First-principles data

Formula, Case, Functional, Remark, "Zn 2p3/2 binding energy (referenced to the vacuum level of the adsorbate-free surface, calibrated to one measured line) [eV]"
hydroxylated wurtzite ZnO(0001) (5.6 bridging OH/nm²), "surface Zn atom (bonded to 3 O, and to O of the adsorbate; 1.4 Å below the adsorbate-free surface's top heavy atom) beside the adsorbed product of the step O-InEt2* + H2O → O-InEt(OH)* + C2H6 (earlier: InEt3 binds at O-H and loses Et as C2H6), coverage 0.92 per nm²", HSE06 ΔSCF on r²SCAN+rVV10 geometries, "its lab check passed, but had no case like this; the slab has an unscreened polarization field; the slab's own field lowers the top's lines by roughly 0.2 eV against the substrate's; its calibration, in a metal, may not carry over; the product may have lower forms", 1024.03